{"compound": "monoclinic HfO2", "space_group": "P2_1/c", "system": "W-Sc pair (W_Hf–Sc_Hf), charge +2, spin 1/2, about C1 symmetry, nucleus: W with 7 O at 1.85 to 2.25 Å, part of the defect, 3.66 Å from the atom with the most spin", "method": "r²SCAN on HSE06 geometries", "net spin on the atom (in its Voronoi cell) [electrons]": -0.004}